Simulation summary

gas-phase reaction Al(N(CH3)2)Cl2 → Al(N(CH3)2)Cl + Cl / r2SCAN-D4//PBE0-D3(BJ) (remark: not checked against measurements) / reaction enthalpy ΔrH at T = 298 K: 486.0 kJ mol⁻¹
Mo(110) with a terrace F density of 8.0 per nm², etch step *MoOF3 + *F → MoOF4(g) (the Mo is an adatom, and takes F from the terrace), simulation cell with a 1.12 nm² cross-section parallel to the surface / r2SCAN+rVV10 (remark: not checked against measurements; the reference surface isn't in its lowest form) / ΔE_rxn (to separated products): 4.11 eV / ΔE to the adsorbed final state, prior to desorption: 0.37 eV / E_des(product): 3.74 eV
In-Ga-Zn oxide (amorphous, 1:1:2 metal atomic ratio), Ga atom (bonded to 4 O; 3.03 Å from the defect) at interstitial H (charge -1; as a hydroxyl; nearest metals Ga at 2.5 Å, Zn at 2.8 Å, In at 2.9 Å, Ga at 3.0 Å and Zn at 3.3 Å) / r2SCAN (remark: such values missed their lab check; a learned potential made the glass; metals trap two of the electrons, and in HSE06 such forms are almost never as stable as charge +1; includes a lasting rearrangement of the glass) / ⁷¹Ga C_Q: -12.9 MHz / EFG asymmetry parameter η: 0.77
[Zr(O2)2(H2O)4] in water, dodecahedral, singlet, ligand bound by 4 O; ligand, in any protonation state: peroxide / B3LYP-D4/C-PCM with 12 explicit outer waters / average distance between Zr and the ligand's coordinating O: 2.090 Å / average zirconium–water bond length: 2.296 Å / H-bond count with outer waters (solute as donor): 8 / no. of H-bonds accepted from outer H₂O: 6
polar Pca2₁ phase of ZrO2 with 6.25 cat.% Ga and compensating vacancies on 1.56% of O sites, one Zr30Ga2O63 quasi-random supercell as a single-domain (001) film, equibiaxial strain of 0%, Voigt axes set with 1 on the long axis and 3 on the polarization vector counted from the fluorite structure / r2SCAN+rVV10 (remark: not checked against measurements) / C11: 321 GPa / C22: 380 GPa / C33: 388 GPa / C23: 130 GPa / C13: 101 GPa / C12: 128 GPa
the gas-phase reaction RuCl4 → RuCl3 + Cl / a collision-limit estimate on r2SCAN-D4//PBE0-D3(BJ) (remark: not checked against measurements; a ground state's spin is unsure) / log10 of an upper bound on the high-pressure rate constant in s⁻¹ at 200 °C: -10.0 / log10 of an upper bound on the high-pressure rate constant in s⁻¹ at 300 °C: -5.1 / log10 of an upper bound on the high-pressure rate constant in s⁻¹ at 400 °C: -1.7
zirconium orthosilicate [I4_1/amd, #141], Si vacancy, minimum-energy configuration at every charge state / HSEsol (remark: a doubtful state; not checked against measurements) / defect relaxation volume in charge state -1 at EF = E_VBM: 3.7 Å³ / relaxation volume ΔV_rel of the -1 charge state, Fermi energy at the conduction band edge: -0.4 Å³
the aqueous cleavage of the Ge-H bond of Ge(GeH3)3-H (a cluster model of germanium) by F⁻, 3 further explicit waters, etchant at 1 mol/L, direct path with no adduct / ωB97M-V/C-PCM//B3LYP-D4 (remark: this method missed its lab check) / ΔG of the reactant complex vs. separated reactants (25 °C): 46.2 kJ mol⁻¹ / G(TS) − ΣG(isolated reactants) at 25 °C for Ge–F formation and Ge–H scission with H transfer: 177.0 kJ mol⁻¹ / ΔG of the product complex vs. separated reactants (25 °C): 62.4 kJ mol⁻¹